First-principles data

Task: estimate the r2SCAN+rVV10 result for clean monoclinic ZrO₂(1̄11) substrate after TiCl₄ adsorption (adsorbed without dissociation, 0.75/nm²).
Answer: shortest interfacial Cl-Zr bond, adsorbate Cl to substrate Zr 2.77 Å, shortest interfacial Ti-O bond, adsorbate Ti to substrate O 1.74 Å and largest change in Ti-Cl bond length on adsorption 0.370 Å